[r2SCAN+rVV10] TiO₂ glass, reaction Ti-O + NH3 → Ti-NH2 + H-O of one molecule with one Ti-O bond, reactant complex, one representative bond of original length 1.92 Å between the attacked Ti (bound to 6 O) and the leaving O (bound to 3 Ti, at 97° and 155° to the bond) (remark: a learned potential made the glass; other bonds change too): net atomic charge on the attacked Ti (Bader) = 2.30 e, QTAIM charge of the leaving O atom = -1.16 e, net Bader charge on the reacting molecule's N = -1.30 e, Bader effective charge of the H atom that undergoes transfer = 0.46 e